Task: estimate the DFT (PBEsol) result for a step kink (close-packed steps, A/B alternating) on the (0001) surface of Ti (titanium) (P63/mmc, No. 194) (unreconstructed kinked (-1 3 -2 18) surface with 9.0 Å terraces and a kink every 7.2 Å, A/B step average, mean over Ti sites with CN = 7 (r_cut = 3.41 Å)).
Answer: outward displacement from the bulk position normal to the vicinal surface -0.17 angstrom, average change from bulk in the lengths of bonds to neighboring atoms -2.5 % and ε_d − E_F (occupied states only) -0.99 eV

Task: estimate the r2SCAN meta-GGA result for the (001) surface plane of TiO2 (titania) (P42/mnm, No. 136) (rutile-type (17.7 Å slab, 1×1 cell, relaxed), cleavage plane between layers 1.48 Å apart, Ti+O outer layer top and bottom, Ti atom at a depth of 1.22 Å below the outermost atom) (remark: may depend on the slab's thickness).
Answer: outward displacement from the ideal bulk position 0.34 angstrom, lateral displacement relative to the bulk-terminated position 0.00 angstrom, q_Bader 2.33 e and closest Ti-O contact 1.848 angstrom

Q: What does r2SCAN meta-GGA give for the (211) surface plane of TiC (titanium monocarbide) (Fm-3m, No. 225) (15.9 Å slab, relaxed in the 1×1 cell, a cut that shares one atomic plane's atoms between the two sides, with C outermost on one side and Ti on the other, on the side cut with Ti outermost, for the C atom 1.54 Å below the outermost atom) (remark: may depend on the slab's thickness; r2SCAN probably overstates the clean faces' magnetism; the clean faces are a reconstruction, which may need heat to form)?
A: The outward displacement from the ideal bulk position is 0.06 angstrom, the lateral displacement relative to the bulk-terminated position is 0.01 angstrom, the q_Bader is -2.00 e, the closest C-Ti contact is 2.055 angstrom and the atomic magnetic moment is 0.05 μB.

Q: What does r2SCAN meta-GGA give for Ir3Ta(100) surface (Pm-3m, No. 221) (L1₂ structure, 15.6 Å slab relaxed in the 1×1 cell, cleaved between planes 1.95 Å apart, mixed Ir–Ta termination on one face and pure Ir on the other, Ir atom 1.87 Å below the outermost atom on the mixed Ir–Ta face)?
A: The outward displacement from the ideal bulk position is 0.01 angstrom, the lateral displacement relative to the bulk-terminated position is 0.00 angstrom, the q_Bader is -0.57 e and the closest Ir-Ta contact is 2.696 angstrom.

Task: estimate the DFT (PBEsol) result for the open step along [11-2] on the Ti-ended (111) surface of TiN (Fm-3m) (unreconstructed, one layer high, from the vicinal (375) surface with terraces 7.4 Å wide, lowest-energy edge termination in PBEsol at midway chemical potentials, whose least coordinated atom is Ti with 3 neighbours, with 1 more N atom per period than the crystal and its terraces would have, for the N atom with 4 neighbours within 2.53 Å).
Answer: outward displacement from the bulk position normal to the vicinal surface -0.03 angstrom and average change from bulk in the lengths of bonds to neighboring atoms -3.9 %

Task: estimate the r2SCAN meta-GGA result for the (101) surface plane of TaAl3 (tantalum trialuminide) (I4/mmm, No. 139) (D022 slab (17.5 Å, relaxed 1×1), fractured between planes spaced 0.87 Å, pure Al termination top and bottom, one surface of the slab, the Al atom 1.61 Å below the outermost atomic position) (remark: r2SCAN probably overstates the clean faces' magnetism).
Answer: outward displacement from the ideal bulk position 0.07 angstrom, lateral displacement relative to the bulk-terminated position 0.06 angstrom, q_Bader 0.57 e, nearest-neighbour Al-Al distance 2.644 angstrom and atomic magnetic moment 0.00 μB

Q: What does r2SCAN meta-GGA give for the (100) surface plane of RhSi (rhodium monosilicide) (P213, No. 198) (B20 structure, 18.7 Å slab, relaxed in the 1×1 cell, cut between atomic planes 1.43 Å apart, with Rh and Si outermost on both sides, for the Si atom 0.05 Å below the outermost atom)?
A: The outward displacement from the ideal bulk position is -0.15 angstrom, the lateral displacement relative to the bulk-terminated position is 0.09 angstrom, the q_Bader is 0.72 e and the closest Si-Rh contact is 2.398 angstrom.

Task: estimate the r2SCAN meta-GGA result for the (110) surface of BaTiO3 (P4mm) (tetragonal perovskite structure, 16.8 Å slab, relaxed in the 1×1 cell, a cut that shares one atomic plane's atoms between the two sides, with O outermost on both sides, for the Ti atom 1.26 Å below the outermost atom) (remark: in r2SCAN the structure is unstable, or nearly so, even before it's strained; may depend on the slab's thickness).
Answer: outward displacement from the ideal bulk position -0.11 angstrom, lateral displacement relative to the bulk-terminated position 0.15 angstrom, q_Bader 2.17 e and closest Ti-O contact 1.746 angstrom

Task: estimate the r2SCAN meta-GGA result for the (0001) surface of SiC (P63mc) (6H polytype, 30.2 Å slab, relaxed in the 1×1 cell, cut between atomic planes 1.89 Å apart, with Si outermost on one side and C on the other, on the side cut with C outermost, for the C atom 2.37 Å below the outermost atom) (remark: may depend on the slab's thickness).
Answer: outward displacement from the ideal bulk position -0.01 angstrom, lateral displacement relative to the bulk-terminated position 0.00 angstrom, q_Bader -2.68 e, closest C-Si contact 1.878 angstrom and atomic magnetic moment 0.10 μB